DFT results

When Cs₂CuBiF₆ (#225) is calculated with DFT-r2SCAN, the computed band gap is 1.4 eV.
We ran DFT-PBE on 6H-silicon carbide (#186) (input structure: variant 2 in space group P63mc) and found that its formation energy is -0.2 eV per atom. As measured, it has a formation enthalpy of -65.2 kJ/mol (6H, 298 K).
When TiZrS₄ (#156) (ε_[112̄0] = -0.75%, uniaxial) is calculated with PBE+D3(BJ) (remark: doubtful: the gap is so narrow that the bands may be inverted), the hole mass (harmonic mean over directions) is 0.559 m_e.
We ran DFT-PBE on ZrFeAuIn (#99) (remark: doubtful) and found that its spin polarisation near the Fermi level is -14.12 %.
We ran LAK on Ta₄CN₃ (#164) and found that its density of states within about 0.2 eV of the Fermi level is 0.284 states/eV per atom.
We ran SCAN on HAlO₂ (#205) (ε_[001] = +0.8%, uniaxial) and found that its hole mass (harmonic mean over directions) is 1.125 m_e, its energy relative to the unstrained cell is 0.449 meV/atom and its uniaxial stress, positive in tension is 3.466 GPa.
When delafossite CuAlO2 (R-3m) (+0.8% biaxial strain in the (0001) plane) is calculated with DFT-PBEsol, the strain normal to the (0001) plane is -0.264 %.
We ran DFT-PBEsol on Ba2CuSe3 (P-6) and found that its computed band gap is 0.0 eV.
When GaAlBN3 (Cmcm) is calculated with rSCAN (remark: doubtful: it includes the strain energy of another functional's geometry), the formation energy is -0.7 eV per atom.
When SnGeSe₂ (#123) is calculated with rSCAN, the volume is 25 Å³ per atom.
We ran DFT-PBE on Co₆HfZr₂Si₆ (#12) ((100) plane strained biaxially by +2%) and found that its longest distance from Co to its first shell of neighbours is 2.260 Å and its strain normal to the (100) plane is -1.573 %.
We ran DFT-PBEsol on Hf₂Zr₃O₁₀ (#12) and found that its electron effective mass is 0.82 electron masses.